| Formula | Case | Theory | Remark | Result |
|---|---|---|---|---|
| phosphosilicate glass with one P to eight Si (modelled as Si32P4O74) | reaction P-O + CH3OH → P-OCH3 + H-O of one molecule with one P-O bond, at one 1.56 Å bond picked as typical, with the attacked P bonded to 4 O, and the leaving O to 1 P and 1 Si at an angle of 124° to the bond | PBE0-D3(BJ) on r2SCAN+rVV10 geometries | the glass is a bond-switching model; the search may have missed a lower form | calculated Γ-point band gap of the product supercell 7.89 eV |
| Zn$_2$SiO$_4$ in non-crystalline form | reaction Zn-O + HF → Zn-F + H-O of one molecule with one Zn-O bond, bond length 2.03 Å, site chosen for a low product, attacked atom Zn (4 O), leaving atom O (1 Si, 2 Zn, at 91° and 139° to the bond) | PBE0-D3(BJ) on r2SCAN+rVV10 geometries | a learned potential made the glass; the molecule splits at another bond first; the attacked bond doesn't fully break | calculated Γ-point band gap of the product supercell 4.83 eV |
| MgSiO$_3$ in non-crystalline form | reaction Mg-O + HCl → Mg-Cl + H-O of one molecule with one Mg-O bond, one scissile bond of 1.91 Å picked for a low-energy TS, attacked Mg centre bearing 5 O, departing O bearing 1 Si and 2 Mg at 88° and 170° to the scissile bond | PBE0-D3(BJ) on r2SCAN+rVV10 geometries | a learned potential made the glass | calculated HOMO–LUMO gap at Γ of the initial molecule-free cell 6.18 eV |
| OSG network (SiCOH) of composition Si$_{30}$C$_{10}$O$_{55}$H$_{30}$ with a third as many CH3 groups as silicon atoms | reaction Si-CH3 + H2S → Si-SH + CH4 of one molecule with one Si-CH3 bond, attack at the Si of one SiO3C1 unit, 1.84 Å bond picked for low saddle-point energy, leaving C attached to 3 H and 1 Si at 109°, 111° and 112° to this bond | PBE0-D3(BJ) on r2SCAN+rVV10 geometries | the glass is a bond-switching model | calculated HOMO–LUMO gap at Γ of the initial molecule-free cell 8.08 eV; calculated E$_g$ (supercell, Γ, pre-reaction complex) 6.44 eV; calculated gamma-point energy gap of the simulation cell at the TS geometry 6.31 eV; calculated Γ-point band gap of the product supercell 7.05 eV |
| Si-rich a-SiN:H with 13 at.% H (Si$_{52}$N$_{56}$H$_{16}$ model) | reaction Si-H + HBr → Si-Br + H2 of one molecule with one Si-H bond, one typical site, r(Si–H) = 1.48 Å, CN of attacked Si = 1 H + 3 N, CN of leaving H = 1 Si | r2SCAN+rVV10 | the glass is a bond-switching model; the molecule splits at another bond first | calculated Γ-point band gap of the product supercell 2.64 eV |
| ZrO$_2$ in non-crystalline form | reaction Zr-O + H2S → Zr-SH + H-O of one molecule with one Zr-O bond, for one representative 2.13 Å Zr–O bond, attacked Zr coordinated by 7 O, leaving O by 3 Zr, at 123° and 127° to the breaking bond | PBE0-D3(BJ) on r2SCAN+rVV10 geometries | a learned potential made the glass; the molecule splits at another bond first; the attacked bond doesn't fully break | calculated Γ-point band gap of the product supercell 5.32 eV |
| hydrogenated a-Si containing 10 atomic percent hydrogen (represented by H$_{12}$Si$_{108}$) | reaction Si-Si + HBr → Si-Br + H-Si of one molecule with one Si-Si bond, at one 2.43 Å bond picked for a low product, with the attacked Si bonded to 4 Si, and the leaving Si to 4 Si at angles of 62°, 91° and 119° to the bond | r2SCAN+rVV10 | a learned potential made the glass; the molecule falls apart with no barrier | calculated Γ-point band gap of the product supercell 1.18 eV |
| Nb$_2$O$_5$ in non-crystalline form | reaction Nb-O + HF → Nb-F + H-O of one molecule with one Nb-O bond, local geometry of one site selected for a low transition state: Nb–O 1.79 Å, Nb–O–Nb 144°, 6 O nearest neighbours at the attacked Nb, 2 Nb at the leaving O | PBE0-D3(BJ) on r2SCAN+rVV10 geometries | a learned potential made the glass | calculated HOMO–LUMO gap at Γ of the initial molecule-free cell 5.09 eV |